Computed values

Within r²SCAN, a neutral Ta-on-Nb antisite defect (TaNb) in B2TaNbO8 in No. 119 (48-atom cell, from the pure elements) (remark: doubtful: it includes the strain energy of another functional's geometry) is found to have an E_f of -0.66 eV.
Within PBEsol, a neutral In-on-Al antisite in InAlN2 in R-3m (28-atom cell, from the pure elements) is found to have an E_f of 3.34 eV.
Within PET-OMat-S (machine-learned potential), a neutral interstitial H atom (H_i) in MgZnSSe in No. 156 (36-atom cell, from the pure elements) is found to have an E_f of 1.35 eV.
Within PBE+D3(BJ), a neutral S-on-Te antisite defect (STe) in WMoS3Te in No. 44 (24-atom cell, from the pure elements) is found to have an E_f of -1.42 eV.
A neutral Sb-on-As antisite defect (SbAs) in Ga3AlAsSb3 in No. 160 (32-atom cell, from the pure elements) was studied in PBEsol+D3(BJ) (remark: doubtful: it includes the strain energy of another functional's geometry), where its E_f equals 0.30 eV.
A neutral Zr-on-vanadium antisite defect (Zr_V) in Zr2VN3 in No. 164 (24-atom cell, from the pure elements) was studied in PET-OMat-S (machine-learned potential), where its E_f equals -1.31 eV.
Within PW91, a neutral Ga-site vacancy (VGa) (next to 4 As) in In2GaPAs2 in No. 1 (24-atom cell, from the pure elements) (remark: doubtful: it includes the strain energy of another functional's geometry) is found to have an E_f of 3.10 eV.
A neutral O vacancy (site 1 of 3) in SiGe3O8 in Immm (36-atom cell, from the pure elements) was studied in MACE-MPA-0 (machine-learned potential), where its E_f equals 4.72 eV.
A neutral P vacancy in wurtzite AlP in P63mc (36-atom cell, Al-rich) was studied in PBE (remark: doubtful: it includes the strain energy of another functional's geometry), where its E_f equals 2.73 eV.
Within PBE+D3(BJ), a neutral Se vacancy (site 1 of 8) in InGa7Se8 in P3m1 (48-atom cell, from the pure elements) is found to have an E_f of 2.94 eV.
A neutral Mo vacancy (site 2 of 2) in Mo2Ta2S7Se in P3m1 (36-atom cell, from the pure elements) was studied in PET-OMat-S (machine-learned potential) (remark: doubtful: it includes the strain energy of another functional's geometry), where its E_f equals 5.97 eV.
Within PBEsol, a neutral interstitial Li atom (Li_i) in GaAl3O6 in No. 146 (40-atom cell, from the pure elements) is found to have an E_f of 2.19 eV.
A neutral Ge vacancy in Hf2Ge in I4/mcm (24-atom cell, Hf-rich) was studied in r²SCAN (remark: doubtful: it includes the strain energy of another functional's geometry), where its E_f equals 1.16 eV.
Within PBE+D3(BJ), a neutral Ta-site vacancy (VTa) (site 2 of 2) in Ta2WMoS8 in No. 25 (24-atom cell, from the pure elements) is found to have an E_f of 6.67 eV.
A neutral Rb-site vacancy (VRb) in CsRbH2 in No. 166 (28-atom cell, from the pure elements) was studied in revPBE (remark: doubtful: it includes the strain energy of another functional's geometry), where its E_f equals 2.30 eV.
Within PBE, a neutral N interstitial in WTaN2 in P-6m2 (36-atom cell, from the pure elements) (remark: doubtful: it includes the strain energy of another functional's geometry) is found to have an E_f of 3.77 eV.
Within LDA, a neutral O-site vacancy (VO) in BeZnO2 in No. 122 (32-atom cell, from the pure elements) (remark: doubtful: it includes the strain energy of another functional's geometry) is found to have an E_f of 5.47 eV.
Within PBE, a neutral Bi vacancy in Bi2O2Se in I4/mmm (25-atom cell, from the pure elements) is found to have an E_f of 3.97 eV.
Within TPSS, a neutral Pt interstitial (Pt_i) in fluorite-type PtGa2 (24-atom cell, Pt-rich) (remark: doubtful: it includes the strain energy of another functional's geometry) is found to have an E_f of -0.61 eV.
A neutral Te-site vacancy (VTe) (site 3 of 3) in BiSb3Se3Te3 in No. 8 (30-atom cell, from the pure elements) was studied in BLYP+D3 (remark: doubtful: it includes the strain energy of another functional's geometry), where its E_f equals 1.48 eV.
A neutral C-site vacancy (VC) (next to 2 Nb and 4 Ta) in Ta3NbC3Si in No. 71 (32-atom cell, from the pure elements) was studied in r²SCAN, where its E_f equals 0.65 eV.
Within PBEsol, a neutral C vacancy in Ge7C in C2/m (32-atom cell, C-rich) is found to have an E_f of -1.15 eV.
Within PET-OMat-S+D3(BJ) (machine-learned potential), a neutral Se vacancy (site 3 of 4) in WSSe in Pm (24-atom cell, from the pure elements) is found to have an E_f of 3.24 eV.
Within MACE-MPA-0 (machine-learned potential), a neutral S-on-Se antisite defect (SSe) (site 2 of 2) in Hg6SSe2Te3 in No. 156 (36-atom cell, from the pure elements) is found to have an E_f of 0.24 eV.
Within PBE, a neutral O-site vacancy (VO) (next to 2 Hf) in Hf3ZrO8 in No. 121 (24-atom cell, from the pure elements) (remark: doubtful: it includes the strain energy of another functional's geometry) is found to have an E_f of 5.95 eV.
Within PBEsol, a neutral Ti-on-Au antisite defect (TiAu) in beta-Ti3Au in No. 223 (32-atom cell, Ti-rich) is found to have an E_f of 0.61 eV.
Within PBE+D3(BJ), a neutral S vacancy in W2SSe3 in P3m1 (24-atom cell, from the pure elements) is found to have an E_f of 3.79 eV.
A neutral Si-site vacancy (VSi) (site 1 of 2) in HfZrSi2O8 in No. 119 (36-atom cell, from the pure elements) was studied in PET-OMat-S (machine-learned potential), where its E_f equals 14.63 eV.
A neutral Sc-site vacancy (VSc) (site 1 of 2) in Sc2GaAl3N6 in No. 8 (36-atom cell, from the pure elements) was studied in PBEsol, where its E_f equals 10.01 eV.
Within PBEsol, a neutral P-site vacancy (VP) in Ga3AlPAs3 in No. 160 (32-atom cell, from the pure elements) is found to have an E_f of 3.00 eV.
Within PET-OMat-S (machine-learned potential), a neutral Ga vacancy (4-fold site) in Ga2NAs in P3m1 (36-atom cell, from the pure elements) is found to have an E_f of 0.94 eV.
A neutral Te-on-Se antisite defect (TeSe) (site 1 of 2) in Mo2SSe2Te in No. 156 (24-atom cell, from the pure elements) was studied in rev-vdW-DF2, where its E_f equals 0.71 eV.